DFT results

ZrTiSn2S4Se4 [P3m1]; rev-vdW-DF2; mass per unit volume: 4.787 g/cm³; average nearest-neighbor distance: 2.618 angstrom; length of lattice vector a: 3.701 angstrom; unit-cell parameter c: 24.00 angstrom; ⟨dNN⟩ (Ti site, 6-fold coordination): 2.495 angstrom
Sc4InGaN6 [Cm]; PBEsol; mass per unit volume: 5.558 g/cm³; average nearest-neighbor distance: 2.195 angstrom; length of lattice vector a: 10.39 angstrom; unit-cell parameter b: 3.173 angstrom; unit-cell parameter c: 8.973 angstrom; conventional unit-cell parameter β: 115.1 °
WTaS2Se2 [P-6m2]; PBE+D3(BJ); mass per unit volume: 8.408 g/cm³; average nearest-neighbor distance: 2.502 angstrom; length of lattice vector a: 3.283 angstrom; unit-cell parameter c: 12.41 angstrom; ⟨dNN⟩ (Ta site, 6-fold coordination): 2.568 angstrom
LaGaB2O6 [R3]; PBE; mass per unit volume: 4.500 g/cm³; average nearest-neighbor distance: 1.553 angstrom; length of lattice vector a: 4.981 angstrom; unit-cell parameter c: 16.81 angstrom; ⟨dNN⟩ (B site, 6-fold coordination): 2.243 angstrom
rock-salt InN; r²SCAN; mass per unit volume: 8.482 g/cm³; average nearest-neighbor distance: 2.328 angstrom; length of lattice vector a: 4.655 angstrom; ⟨dNN⟩ (N site, 6-fold coordination): 2.328 angstrom [experiment: InN (hexagonal, P63mc): density = 6.88 g/cm³ (298 K)]
AuLiBrI [P3m1]; PBE+D3(BJ); mass per unit volume: 6.079 g/cm³; average nearest-neighbor distance: 2.694 angstrom; length of lattice vector a: 4.308 angstrom; unit-cell parameter c: 20.94 angstrom; ⟨dNN⟩ (Li site, 7-fold coordination): 2.823 angstrom
HfTaNb2N4 [P4/mmm]; PBEsol; mass per unit volume: 11.67 g/cm³; average nearest-neighbor distance: 2.187 angstrom; length of lattice vector a: 3.117 angstrom; unit-cell parameter c: 8.807 angstrom; ⟨dNN⟩ (Hf site, 6-fold coordination): 2.208 angstrom
fcc Ni; PBE; mass per unit volume: 8.947 g/cm³; average nearest-neighbor distance: 2.488 angstrom; length of lattice vector a: 3.519 angstrom; ⟨dNN⟩ (Ni site, 12-fold coordination): 2.488 angstrom [experiment: density = 8.9 g/cm³ (fibre), a = 3.52 Å]
NiPd [R-3m]; PBE; mass per unit volume: 10.28 g/cm³; average nearest-neighbor distance: 2.537 angstrom; length of lattice vector a: 2.689 angstrom; unit-cell parameter c: 25.56 angstrom; ⟨dNN⟩ (Pd site, 12-fold coordination): 2.714 angstrom
Cu2AlB2 [Cmmm]; PBE; mass per unit volume: 5.429 g/cm³; average nearest-neighbor distance: 2.021 angstrom; length of lattice vector a: 3.090 angstrom; unit-cell parameter b: 10.12 angstrom; unit-cell parameter c: 3.439 angstrom; ⟨dNN⟩ (Cu site, 6-fold coordination): 2.418 angstrom
YScAl2N4 [R-3m]; PBEsol; mass per unit volume: 4.819 g/cm³; average nearest-neighbor distance: 2.155 angstrom; length of lattice vector a: 3.112 angstrom; unit-cell parameter c: 30.05 angstrom; ⟨dNN⟩ (Al site, 6-fold coordination): 2.117 angstrom
CdZn3O4 [Cm]; PBE; mass per unit volume: 5.734 g/cm³; average nearest-neighbor distance: 2.026 angstrom; length of lattice vector a: 12.38 angstrom; unit-cell parameter b: 3.363 angstrom; unit-cell parameter c: 5.860 angstrom; conventional unit-cell parameter β: 117.8 °